| Compound | Case | Method | Remark | Result |
|---|---|---|---|---|
| polar orthorhombic (Pca21) Hf0.5Zr0.5O2 with N on 3.12% of the anion sites and compensating vacancies on 1.56% of the O sites | stress-free, one quasi-random Hf16Zr16O61N2 cell, lowest unconstrained path found for polarization reversal in 32 formula units | r²SCAN | not checked against measurements | polarization switching barrier 45.4 meV per formula unit |
| polar orthorhombic (Pca2_1) HfO$_2$, Y on 3.12% of cation sites, Sc on 3.12% of cation sites, compensating O vacancies on 1.56% of O sites | σ = 0, Hf$_{30}$YScO$_{63}$ SQS (one configuration), lowest path found for P reversal of 32 f.u., no constraint on the path | r²SCAN | not checked against measurements | polarization switching barrier 55.6 meV per formula unit |
| HfO$_2$ in space group Pca2₁ (No. 29) | (111) film, biaxial strain ε = +3%, uniform switching, oxygen passing through the cation planes via the Pbcm structure | GGA-PBEsol | not checked against measurements | polarization switching barrier 194.0 meV per formula unit; ½ΔP on switching, c-axis component 74.2 μC cm⁻² |
| polar o-phase of HfO$_2$ (space group Pca2_1) doped with V at 12.5% of cation sites and charge-balanced by vacancies on 3.12% of cation sites | zero stress, one Hf$_{27}$V$_4$O$_{64}$ SQS supercell, coherent switching, oxygen moving across the cation planes, Pbcm pathway | r²SCAN+rVV10 | not checked against measurements | polarization switching barrier 152.3 meV per formula unit; energy of the switched state relative to the initial state, with the dopant sites unchanged 4.7 meV per formula unit; ½ΔP on switching, c-axis component 80.6 μC cm⁻² |
| polar orthorhombic (Pca2_1) ZrO$_2$, La on 3.12% of cation sites, Ga on 3.12% of cation sites, compensating O vacancies on 1.56% of O sites | σ = 0, Zr$_{30}$LaGaO$_{63}$ SQS (one configuration), lowest path found for P reversal of 32 f.u., no constraint on the path | HSE06 on r²SCAN+rVV10 geometries | not checked against measurements | polarization switching barrier 15.0 meV per formula unit |
| Ta- and N-doped o-HfO$_2$ (Pca2₁), Ta on 6.25% of cation sites and N on 3.12% of anion sites | zero stress, one Hf$_{30}$Ta$_2$O$_{62}$N$_2$ SQS supercell, coherent switching, oxygen moving across the cation planes, Pbcm pathway | HSE06 on r²SCAN+rVV10 geometries | not checked against measurements | polarization switching barrier 193.8 meV per formula unit |
| Lu-substituted wurtzite AlN (33.3% cation-site substitution) | -2% biaxially strained (0001) film, disorder represented by a single Al$_{32}$Lu$_{16}$N$_{48}$ SQS, concerted polarization flip through the flat-layered hexagonal structure | GGA-PBEsol | not checked against measurements | polarization switching barrier 420.7 meV per formula unit; energy of the switched state relative to the initial state, with the dopant sites unchanged 2.4 meV per formula unit; ½ΔP on switching, c-axis component 120.0 μC cm⁻² |
| polar o-HfO$_2$ with 3.12% of the cations replaced by Si | σ = 0, Hf$_{31}$SiO$_{64}$ SQS (one configuration), lowest path found for P reversal of 32 f.u., no constraint on the path | GGA-PBEsol | not checked against measurements | polarization switching barrier 34.4 meV per formula unit |
| polar o-Hf$_{0.5}$Zr$_{0.5}$O$_2$ with 6.25% of the cations replaced by Ge | Hf$_{15}$Zr$_{15}$Ge$_2$O$_{64}$ SQS (one configuration), (111) film strained biaxially by -2%, collective polarization reversal, anions crossing the cation planes, Pbcm-mediated | HSE06 on r²SCAN+rVV10 geometries | not checked against measurements | polarization switching barrier 166.0 meV per formula unit |
| Ga-substituted wurtzite Al$_{0.67}$Sc$_{0.33}$N (16.7% cation-site substitution) | (0001) film, -1% biaxial strain, one Al$_{24}$Sc$_{16}$Ga$_8$N$_{48}$ SQS, lowest-barrier unconstrained switching path found, 48 f.u. | LDA | not checked against measurements | polarization switching barrier 75.1 meV per formula unit |
| wurtzite-type AlN containing Zr at 6.25% of cation sites and charge-balancing cation vacancies at 2.08% of cation sites | stress-free, single Al$_{44}$Zr$_3$N$_{48}$ special quasirandom structure, collective polarization reversal through the hexagonal-BN-like intermediate | r²SCAN | not checked against measurements | polarization switching barrier 170.8 meV per formula unit; energy of the switched state relative to the initial state, with the dopant sites unchanged 0.1 meV per formula unit; ½ΔP on switching, c-axis component 125.7 μC cm⁻² |
| Sc-substituted wurtzite AlN (27.1% cation-site substitution) | +1% biaxially strained (0001) film, disorder represented by a single Al$_{35}$Sc$_{13}$N$_{48}$ SQS, concerted polarization flip through the flat-layered hexagonal structure | LDA | not checked against measurements | polarization switching barrier 160.2 meV per formula unit; energy of the switched state relative to the initial state, with the dopant sites unchanged 2.7 meV per formula unit |